Computed values

1. zinc-blende GaP, Cd(Ga)–V(Ga) complex, lowest-energy configuration for each charge state: DD-r2SCAN (remark: not checked against measurements) charge-state -2 relaxation volume, Fermi level pinned to the valence band edge -10.6 Å3, trace of the relaxation volume tensor for q = -2, E_F at the CBM -4.9 Å3, (dE_f/dε_∥)_min over orientations, (001) biaxial strain, tension positive, q = -2, E_F = E_VBM 4 meV/%, biaxial strain coefficient of the defect formation energy ((001) plane, tensile positive), highest value over all orientations, charge state -2, Fermi energy at the valence-band edge 199 meV/%, strain derivative of the defect formation energy for uniaxial stress along [110] (tensile strain positive), charge state -2, E_F at the VBM, minimum over defect orientations -26 meV/%, maximum strain derivative of the defect formation energy over orientations, uniaxial tension along [110], charge state -2, Fermi level at the VBM 221 meV/%
2. Os (No. 194), fluorine interstitial migration, rate-limiting transition state for 3D diffusion, F adjacent to 4 Os: r²SCAN (remark: rough, from a coarse k-mesh) relaxation volume 13.5 Å3
3. 4H-CSi, Ga(Si)–Mg(Si) complex, lowest-energy configuration for each charge state: HSE06 (remark: the spin is unsure; not checked against measurements) charge-state -1 relaxation volume, Fermi level pinned to the valence band edge 12.0 Å3, trace of the relaxation volume tensor for q = -1, E_F at the CBM 11.6 Å3, linear strain dependence of the formation energy under in-plane biaxial tension on (001), defect charge -1, Fermi level pinned at the valence band edge -284 meV/%, strain derivative of the defect formation energy for uniaxial stress along [100] (tensile strain positive), charge state -1, E_F at the VBM, minimum over defect orientations -123 meV/%, maximum strain derivative of the defect formation energy over orientations, uniaxial tension along [100], charge state -1, Fermi level at the VBM -103 meV/%
4. sapphire (Al₂O₃), Cl(O)–F(O) complex, lowest-energy configuration for each charge state: DD-r2SCAN (remark: not checked against measurements) charge-state -2 relaxation volume, Fermi level pinned to the valence band edge 27.4 Å3, trace of the relaxation volume tensor for q = -2, E_F at the CBM 11.3 Å3, linear strain dependence of the formation energy under in-plane biaxial tension on (001), defect charge -2, Fermi level pinned at the valence band edge -1057 meV/%, strain derivative of the defect formation energy for uniaxial stress along [100] (tensile strain positive), charge state -2, E_F at the VBM, minimum over defect orientations -493 meV/%, maximum strain derivative of the defect formation energy over orientations, uniaxial tension along [100], charge state -2, Fermi level at the VBM -228 meV/%
5. monoclinic O₂Zr (No. 14), Mg(Zr)–Y(Zr) complex, lowest-energy configuration for each charge state: DD-r2SCAN (remark: not checked against measurements) charge-state -1 relaxation volume, Fermi level pinned to the valence band edge 7.9 Å3, trace of the relaxation volume tensor for q = -1, E_F at the CBM 7.6 Å3, linear strain dependence of the formation energy under in-plane biaxial tension on (001), defect charge -1, Fermi level pinned at the valence band edge -126 meV/%, ∂E_form/∂ε for [100] uniaxial loading with free lateral relaxation, tensile strain positive, charge -1, Fermi energy at the VBM -149 meV/%
6. zinc-blende AlAs, Te(As)–Hᵢ complex, lowest-energy configuration for each charge state: HSE06 (remark: not checked against measurements) V_rel (q = 0) 11.9 Å3, strain derivative of the formation energy in charge state 0 under tensile biaxial strain in the (001) plane -59 meV/%, dE_f/dε (uniaxial stress ∥ [110], tensile ε > 0, q = 0) -29 meV/%
7. beta-N₄Si₃, Mg(Si)–Hᵢ complex, lowest-energy configuration for each charge state: HSE06 (remark: not checked against measurements) V_rel (q = 0) 10.8 Å3
8. monoclinic Ga₂O₃, Ca(Ga)–N(O) complex, lowest-energy configuration for each charge state: DD-r2SCAN (remark: not checked against measurements) charge-state +3 relaxation volume, Fermi level pinned to the valence band edge 19.0 Å3, trace of the relaxation volume tensor for q = +3, E_F at the CBM 40.6 Å3
9. rhombohedral AlLaO₃, Asᵢ, in the most stable geometry along its diffusion pathway: GGA-PBEsol (remark: rough, as the host's stress is far from linear; depends on the cell's size; a rival form or path lies close; not checked against measurements) charge-state -1 relaxation volume, Fermi level pinned to the valence band edge 33.0 Å3, trace of the relaxation volume tensor for q = -1, E_F at the CBM 34.1 Å3
10. BN (No. 216), Si(B)–V(N) complex, lowest-energy configuration for each charge state: r²SCAN (remark: not checked against measurements) charge-state +1 relaxation volume, Fermi level pinned to the valence band edge 3.8 Å3, trace of the relaxation volume tensor for q = +1, E_F at the CBM 4.3 Å3, (dE_f/dε_∥)_min over orientations, (001) biaxial strain, tension positive, q = +1, E_F = E_VBM -206 meV/%, biaxial strain coefficient of the defect formation energy ((001) plane, tensile positive), highest value over all orientations, charge state +1, Fermi energy at the valence-band edge -116 meV/%, strain derivative of the defect formation energy for uniaxial stress along [110] (tensile strain positive), charge state +1, E_F at the VBM, minimum over defect orientations -184 meV/%, maximum strain derivative of the defect formation energy over orientations, uniaxial tension along [110], charge state +1, Fermi level at the VBM 18 meV/%
11. monoclinic HfO₂ (No. 14), Si(Hf)–Liᵢ complex, lowest-energy configuration for each charge state: HSE06 (remark: not checked against measurements) charge-state -1 relaxation volume, Fermi level pinned to the valence band edge 9.5 Å3, trace of the relaxation volume tensor for q = -1, E_F at the CBM 9.5 Å3, linear strain dependence of the formation energy under in-plane biaxial tension on (001), defect charge -1, Fermi level pinned at the valence band edge -214 meV/%, ∂E_form/∂ε for [100] uniaxial loading with free lateral relaxation, tensile strain positive, charge -1, Fermi energy at the VBM -135 meV/%
12. zinc-blende AsGa (No. 216), Taᵢ, lowest-energy configuration for each charge state: DD-r2SCAN V_rel (q = 0) 13.2 Å3, strain derivative of the formation energy in charge state 0 under tensile biaxial strain in the (001) plane -71 meV/%, lowest slope of formation energy vs. tensile strain among defect orientations, uniaxial stress along [110], charge 0 -50 meV/%, dE_f/dε for uniaxial stress ∥ [110] (ε > 0 in tension, q = 0, max. over orientations) -19 meV/%
13. rutile GeO₂ (No. 136), Ta(Ge)–V(Ge) complex, in the most stable geometry along its diffusion pathway: GGA-PBEsol (remark: not checked against measurements) charge-state -3 relaxation volume, Fermi level pinned to the valence band edge 14.7 Å3, trace of the relaxation volume tensor for q = -3, E_F at the CBM -10.0 Å3
14. wurtzite GaN (No. 186), Cd(Ga)–O(N) complex, lowest-energy configuration for each charge state: DD-r2SCAN (remark: not checked against measurements) V_rel (q = 0) 7.9 Å3, strain derivative of the formation energy in charge state 0 under tensile biaxial strain in the (001) plane -162 meV/%, lowest slope of formation energy vs. tensile strain among defect orientations, uniaxial stress along [100], charge 0 -55 meV/%, dE_f/dε for uniaxial stress ∥ [100] (ε > 0 in tension, q = 0, max. over orientations) -53 meV/%
15. cubic diamond (C), Ge(C)–N(C) complex, lowest-energy configuration for each charge state: HSE06 V_rel (q = 0) 12.2 Å3, lower bound over defect orientations of the formation energy change per unit tensile biaxial strain in the (001) plane, defect charge 0 -682 meV/%, largest (most positive or least negative) strain derivative of the formation energy among defect orientations, (001) biaxial tension, q = 0 -524 meV/%, lowest slope of formation energy vs. tensile strain among defect orientations, uniaxial stress along [110], charge 0 -426 meV/%, dE_f/dε for uniaxial stress ∥ [110] (ε > 0 in tension, q = 0, max. over orientations) -244 meV/%
16. HfSiO4 (I41/amd), Al on Si's site next to F on O's site, in its lowest form at each charge: DD-r2SCAN (remark: not checked against measurements) charge-state +1 relaxation volume, Fermi level pinned to the valence band edge 5.0 Å3, trace of the relaxation volume tensor for q = +1, E_F at the CBM 8.9 Å3